PET-MAD-S 1.6 (machine-learned potential) gives HgAsP (P3m1) an energy of formation of 0.1 eV/atom.
mBEEF gives Zr<sub>3</sub>SiGe<sub>2</sub> (C2/c) (remark: doubtful: it includes the strain energy of another functional's geometry) an energy of formation of -0.9 eV/atom.
DFT (r2SCAN) predicts that V12As3P (Fm-3) has an energy of formation of -0.6 eV/atom.
DFT (PBEsol) predicts that K3AgAu2As2 (C2/m) has an energy of formation of -0.4 eV/atom.
DFT (r2SCAN) predicts that Pb<sub>2</sub>TiSnO<sub>6</sub> (P4/mmm) has an energy of formation of -2.1 eV/atom.
PET-MAD-S 1.6 (machine-learned potential) gives Zr<sub>5</sub>ZnPb<sub>3</sub> (P6<sub>3</sub>/mcm) an energy of formation of -0.5 eV/atom.
optB88-vdW predicts that Li<sub>3</sub>TaNb<sub>2</sub>Co<sub>3</sub>Al<sub>3</sub> (Cc) (remark: doubtful: it includes the strain energy of another functional's geometry) has an energy of formation of -0.2 eV/atom.
hybrid DFT (HSE06) gives Li₂TlAsSe₄ (#121) an energy of formation of -0.7 eV/atom.
PET-OMat-S (machine-learned potential) gives MnFe4Ni2Ga (Amm2) an energy of formation of 0.0 eV/atom.
DFT (PBEsol) predicts that FeCo<sub>3</sub>Pt (P2<sub>1</sub>/m) has an energy of formation of 0.0 eV/atom.
DFT (LDA) gives NbPtSi (Pnma) (remark: doubtful: it includes the strain energy of another functional's geometry) an energy of formation of -0.8 eV/atom.
LAK gives BiInO<sub>3</sub> (Pnma) (remark: doubtful: it includes the strain energy of another functional's geometry) an energy of formation of -1.7 eV/atom.
DFT (r2SCAN) gives FeCo<sub>3</sub>Ni<sub>2</sub> (P3m1) an energy of formation of 0.0 eV/atom.
MACE-MPA-0 (machine-learned potential) predicts that CsYMnBr<sub>6</sub> (P312) has an energy of formation of -1.7 eV/atom.
DFT (PBEsol) gives Hf<sub>3</sub>TiBi<sub>2</sub>P<sub>2</sub> (P3m1) an energy of formation of -0.9 eV/atom.
r²SCAN+D3(BJ)-ATM+SOC predicts that InGa2P3 (C2) (remark: doubtful: it includes the strain energy of another functional's geometry) has an energy of formation of -0.5 eV/atom.
rMS-RPBEl predicts that SrLa<sub>2</sub>Ag<sub>6</sub> (P6/mmm) (remark: doubtful: it includes the strain energy of another functional's geometry) has an energy of formation of -0.3 eV/atom.
r²SCAN+rVV10 predicts that LiMgCl<sub>2</sub>Br (P2<sub>1</sub>/m) has an energy of formation of -2.1 eV/atom.
DFT (r2SCAN) predicts that FeRu<sub>2</sub>Co<sub>5</sub>Ni<sub>2</sub> (Cm) (remark: doubtful: it includes the strain energy of another functional's geometry) has an energy of formation of 0.1 eV/atom.
hybrid DFT (HSE06) gives La3In5 (Cmcm) an energy of formation of -0.7 eV/atom.
hybrid DFT (HSE06) gives Ti<sub>4</sub>Nb<sub>3</sub>Pt<sub>2</sub> (P-3m1) (remark: doubtful: it includes the strain energy of another functional's geometry) an energy of formation of -0.6 eV/atom.
DFT (PBEsol) gives Co<sub>3</sub>NiIn<sub>12</sub> (Amm2) an energy of formation of -0.1 eV/atom.
hybrid DFT (HSE06) gives YTiNbIr2 (I-4m2) (remark: doubtful: it includes the strain energy of another functional's geometry) an energy of formation of -0.8 eV/atom.
DFT (PBEsol) gives H<sub>2</sub>PbAlO<sub>2</sub>F<sub>3</sub> (P-1) an energy of formation of -2.3 eV/atom.